First-principles data

amorphous indium gallium zinc oxide with an atomic ratio of In:Ga:Zn = 2:1:1, O atom (bonded to 3 In and 1 Ga; 3.39 Å from the defect) at interstitial H (charge +1; as a hydroxyl; nearest metals In at 2.6 Å, Ga at 2.6 Å, In at 2.6 Å, Ga at 2.6 Å and In at 2.9 Å); r2SCAN meta-GGA (remark: not checked against measurements; a learned potential made the glass; includes a lasting rearrangement of the glass; without the cell's charged background, about 0.2 eV higher per unit of positive charge; with the core hole its sign may differ); initial-state O 1s binding-energy shift (relative to its element's mean in the defect-free film): -0.06 eV; initial-state O 1s binding-energy shift (relative to the same atom without the defect): 0.09 eV
a-Ga2O3, O atom (bonded to 3 Ga; 3.62 Å from the defect) (the higher in shift of 2 such) at an O vacancy holding one H (charge -1; as H on metal; the missing O was bonded to 3 Ga; nearest metals Ga at 1.7 Å, Ga at 1.8 Å, Ga at 2.5 Å, Ga at 3.0 Å and Ga at 3.7 Å); r2SCAN meta-GGA (remark: not checked against measurements; a learned potential made the glass; metals trap two of the electrons, and in HSE06 such forms are almost never as stable as charge +1; without the cell's charged background, about 0.2 eV higher per unit of positive charge; with the core hole its sign may differ); initial-state O 1s binding-energy shift (relative to its element's mean in the defect-free film): -0.48 eV; initial-state O 1s binding-energy shift (relative to the same atom without the defect): 0.04 eV
amorphous oxide of In and Ga in the atomic ratio 3:1, O atom (bonded to 3 In; 3.08 Å from the defect) at interstitial H (charge -1; as a hydroxyl; nearest metals Ga at 2.5 Å, In at 2.6 Å, In at 2.9 Å, Ga at 3.0 Å and In at 3.1 Å); r2SCAN meta-GGA (remark: not checked against measurements; a learned potential made the glass; metals trap two of the electrons, and in HSE06 such forms are almost never as stable as charge +1; without the cell's charged background, about 0.2 eV higher per unit of positive charge; with the core hole its sign may differ); initial-state O 1s binding-energy shift (relative to its element's mean in the defect-free film): -0.06 eV; initial-state O 1s binding-energy shift (relative to the same atom without the defect): -0.07 eV
amorphous indium gallium zinc oxide with an atomic ratio of In:Ga:Zn = 5:1:3, O atom (bonded to 4 In; 2.79 Å from the defect) at interstitial H (charge +1; as a hydroxyl; nearest metals In at 2.6 Å, Zn at 2.6 Å, In at 2.6 Å, In at 2.6 Å and In at 2.7 Å); r2SCAN meta-GGA (remark: not checked against measurements; a learned potential made the glass; without the cell's charged background, about 0.2 eV higher per unit of positive charge; with the core hole its sign may differ); initial-state O 1s binding-energy shift (relative to its element's mean in the defect-free film): -0.01 eV; initial-state O 1s binding-energy shift (relative to the same atom without the defect): 0.17 eV
amorphous In-Ga-Zn oxide (In:Ga:Zn = 2:1:3), O atom (bonded to 1 Ga and 2 Zn; to 2 Ga and 2 Zn without the defect; 2.14 Å from the defect) at an O vacancy (charge +2; the missing O was bonded to 1 In, 1 Ga and 2 Zn; nearest metals Zn at 2.1 Å, Zn at 2.1 Å, In at 2.4 Å, Ga at 2.6 Å and In at 3.0 Å); r2SCAN meta-GGA (remark: not checked against measurements; a learned potential made the glass; without the cell's charged background, about 0.2 eV higher per unit of positive charge; with the core hole its sign may differ); initial-state O 1s binding-energy shift (relative to its element's mean in the defect-free film): 0.17 eV; initial-state O 1s binding-energy shift (relative to the same atom without the defect): -0.27 eV
amorphous oxide of Ga and Zn in the atomic ratio 5:1, O atom (bonded to 3 Ga; 3.91 Å from the defect) at an O vacancy (charge 0; the missing O was bonded to 3 Ga; nearest metals Ga at 1.6 Å, Ga at 1.6 Å, Ga at 2.3 Å, Ga at 3.3 Å and Ga at 3.7 Å); r2SCAN meta-GGA (remark: not checked against measurements; a learned potential made the glass; with the core hole its sign may differ); initial-state O 1s binding-energy shift (relative to its element's mean in the defect-free film): 0.09 eV; initial-state O 1s binding-energy shift (relative to the same atom without the defect): -0.01 eV
a-InGaZnO4, O atom (bonded to 2 In and 2 Zn; 3.09 Å from the defect) at an O vacancy (charge +2; the missing O was bonded to 2 In and 2 Zn; nearest metals Zn at 2.2 Å, In at 2.3 Å, In at 2.4 Å, Zn at 2.5 Å and Zn at 3.4 Å); r2SCAN meta-GGA (remark: not checked against measurements; a learned potential made the glass; without the cell's charged background, about 0.2 eV higher per unit of positive charge; with the core hole its sign may differ); initial-state O 1s binding-energy shift (relative to its element's mean in the defect-free film): -0.16 eV; initial-state O 1s binding-energy shift (relative to the same atom without the defect): 0.30 eV
amorphous oxide of In and Zn in the atomic ratio 1:3, O atom (bonded to 2 In and 2 Zn; 3.20 Å from the defect) at an O vacancy (charge 0; the missing O was bonded to 1 In and 3 Zn; nearest metals Zn at 1.7 Å, In at 1.9 Å, Zn at 2.1 Å, Zn at 2.4 Å and Zn at 3.2 Å); r2SCAN meta-GGA (remark: not checked against measurements; a learned potential made the glass; it may ionize in a larger cell; with the core hole its sign may differ); initial-state O 1s binding-energy shift (relative to its element's mean in the defect-free film): -0.28 eV; initial-state O 1s binding-energy shift (relative to the same atom without the defect): -0.14 eV
amorphous indium gallium zinc oxide with an atomic ratio of In:Ga:Zn = 1:1:4, O atom (bonded to 1 Ga and 2 Zn; 3.02 Å from the defect) at an O vacancy (charge +2; the missing O was bonded to 2 Ga and 1 Zn; nearest metals Zn at 2.6 Å, Ga at 3.0 Å, Zn at 3.1 Å, Ga at 3.1 Å and In at 3.1 Å); r2SCAN meta-GGA (remark: not checked against measurements; a learned potential made the glass; includes a lasting rearrangement of the glass; without the cell's charged background, about 0.2 eV higher per unit of positive charge; with the core hole its sign may differ); initial-state O 1s binding-energy shift (relative to its element's mean in the defect-free film): 0.07 eV; initial-state O 1s binding-energy shift (relative to the same atom without the defect): 0.04 eV
amorphous In-Ga-Zn oxide (In:Ga:Zn = 10:1:1), O atom (bonded to 4 In; 2.98 Å from the defect) at an O vacancy (charge 0; the missing O was bonded to 3 In; nearest metals In at 1.7 Å, In at 2.1 Å, In at 2.1 Å, In at 3.1 Å and In at 3.6 Å); r2SCAN meta-GGA (remark: not checked against measurements; a learned potential made the glass; with the core hole its sign may differ); initial-state O 1s binding-energy shift (relative to its element's mean in the defect-free film): 0.13 eV; initial-state O 1s binding-energy shift (relative to the same atom without the defect): 0.07 eV
amorphous indium gallium zinc oxide with an atomic ratio of In:Ga:Zn = 1:1:2, O atom (of a hydroxyl; neighbours Ga at 2.04 Å (which has 5 O), Zn at 2.12 Å (4 O), Zn at 2.16 Å (4 O); H at 0.969 Å; 0.97 Å from the defect) at interstitial H (charge -1; as a hydroxyl; nearest metals Ga at 2.3 Å, Zn at 2.4 Å, Zn at 2.5 Å, Zn at 2.5 Å and In at 3.1 Å); r2SCAN meta-GGA (remark: not checked against measurements; a learned potential made the glass; it may ionize in a larger cell; metals trap two of the electrons, and in HSE06 such forms are almost never as stable as charge +1; without the cell's charged background, about 0.2 eV higher per unit of positive charge; with the core hole its sign may differ); initial-state O 1s binding-energy shift (relative to its element's mean in the defect-free film): 1.25 eV; initial-state O 1s binding-energy shift (relative to the same atom without the defect): 1.92 eV
amorphous oxide of In and Ga in the atomic ratio 1:2, O atom (bonded to 2 In and 2 Ga; 3.77 Å from the defect) at an O vacancy holding one H (charge +1; as H on metal; the missing O was bonded to 4 In; nearest metals In at 2.1 Å, In at 2.2 Å, In at 2.3 Å, Ga at 3.3 Å and In at 3.6 Å); r2SCAN meta-GGA (remark: not checked against measurements; a learned potential made the glass; without the cell's charged background, about 0.2 eV higher per unit of positive charge; with the core hole its sign may differ); initial-state O 1s binding-energy shift (relative to its element's mean in the defect-free film): 0.70 eV; initial-state O 1s binding-energy shift (relative to the same atom without the defect): 0.05 eV
amorphous indium gallium zinc oxide with an atomic ratio of In:Ga:Zn = 1:2:1, O atom (bonded to 1 Ga and 3 Zn; 3.99 Å from the defect) at an O vacancy (charge 0; the missing O was bonded to 1 In and 2 Ga; nearest metals Ga at 1.4 Å, In at 1.7 Å, Ga at 2.9 Å, Zn at 3.3 Å and Ga at 3.4 Å); r2SCAN meta-GGA (remark: not checked against measurements; a learned potential made the glass; with the core hole its sign may differ); initial-state O 1s binding-energy shift (relative to its element's mean in the defect-free film): 0.08 eV; initial-state O 1s binding-energy shift (relative to the same atom without the defect): -0.08 eV
amorphous indium gallium zinc oxide with an atomic ratio of In:Ga:Zn = 4:1:1, O atom (bonded to 3 In and 1 Zn; 3.45 Å from the defect) at interstitial H (charge +1; as a hydroxyl; nearest metals Zn at 2.2 Å, Zn at 2.3 Å, In at 2.7 Å, In at 2.7 Å and In at 2.8 Å); r2SCAN meta-GGA (remark: not checked against measurements; a learned potential made the glass; includes a lasting rearrangement of the glass; without the cell's charged background, about 0.2 eV higher per unit of positive charge; with the core hole its sign may differ); initial-state O 1s binding-energy shift (relative to its element's mean in the defect-free film): 0.23 eV; initial-state O 1s binding-energy shift (relative to the same atom without the defect): -0.06 eV
a-In2O3, O atom (bonded to 4 In; 2.59 Å from the defect) at interstitial H (charge -1; as H on metal; nearest metals In at 1.9 Å, In at 2.0 Å, In at 2.9 Å, In at 3.0 Å and In at 3.2 Å); r2SCAN meta-GGA (remark: not checked against measurements; a learned potential made the glass; usually not the lowest form at this charge; without the cell's charged background, about 0.2 eV higher per unit of positive charge; with the core hole its sign may differ); initial-state O 1s binding-energy shift (relative to its element's mean in the defect-free film): 0.08 eV; initial-state O 1s binding-energy shift (relative to the same atom without the defect): -0.25 eV
amorphous oxide of In and Ga in the atomic ratio 1:1, O atom (bonded to 1 In and 2 Ga; 2.75 Å from the defect) at interstitial H (charge -1; as H on metal; nearest metals Ga at 1.7 Å, Ga at 2.2 Å, In at 2.3 Å, In at 2.9 Å and Ga at 3.1 Å); r2SCAN meta-GGA (remark: not checked against measurements; a learned potential made the glass; usually not the lowest form at this charge; includes a lasting rearrangement of the glass; without the cell's charged background, about 0.2 eV higher per unit of positive charge; with the core hole its sign may differ); initial-state O 1s binding-energy shift (relative to its element's mean in the defect-free film): -0.01 eV; initial-state O 1s binding-energy shift (relative to the same atom without the defect): -0.09 eV